First-principles data

O-transfer channel of the gas-phase PtCl₂(CO)₂ + N₂O reaction leading to PtOCl₂(CO)₂ + N₂
functional: r2SCAN-D4//ωB97X-D3(BJ)
remark: the same calculation in ωB97M-V missed its lab check on transition metals' reaction enthalpies; a species has a lower, rearranged form; strong spin-orbit coupling is left out
reaction enthalpy at 298 K: 165.3 kJ/mol